Simulation summary

| Compound | Case | Method | Remark | Gibbs free energy of the third intermediate (bond intact, new non-water ligand on the metal) relative to the separated reactants at 25 °C [kJ/mol] | G_rel of the 4th TS (Zr–O bond-breaking step, 25 °C, separated reactants as reference) [kJ/mol] | Relative free energy of the product complex (PC) at 25 °C, with the sum of the isolated reactants set to zero [kJ/mol] |
|---|---|---|---|---|---|---|
| Zr silicate Zr-O scission by H2O2(aq) (cluster model Zr(OSiH3)2(OH)-OSiH3, no O-O scission) | 3 additional explicit water molecules, 1 M etchant, pathway in which the metal first binds the incoming group | r2SCAN-D4/SMD//B3LYP-D4 | this method missed its lab check; includes the metal's uptake of water; the metal may hold too few waters; forms with a further bridge, which can be much lower, were left out | -27.5 | -3.3 | -22.7 |